Computed values

PBE run on ErOsSi (space group Pnma) (remark: 4f levels left out) finished: calculated VBM–CBM gap = 0.0 eV
r2SCAN run on Ag₂Co₂SnS₅ (space group C2) finished: calculated E_g (direct) = 1.22 eV
PBE run on titanium monosulfide (space group P-6m2) finished: magnetic moment = 0.0 μB/atom
r²SCAN+U run on BaFe₂(PO₄)₂ (space group R-3) finished: mass density = 4.51 g/cm3
r²SCAN+rVV10 run on Cr₂ThO₆ (space group Fddd) finished: magnetic moment = 0.0 μB/atom
r2SCAN run on ScAlSi (space group Pnma) finished: shear elastic modulus = 68 GPa, tensile modulus = 167 GPa
r2SCAN run on CdRhF₆ (space group R-3) finished: calculated VBM–CBM gap = 0.4 eV
r2SCAN run on RbNaV₂O₆ (space group P-1) finished: mass density = 2.85 g/cm3, atomisation energy per atom = 5.31 eV per atom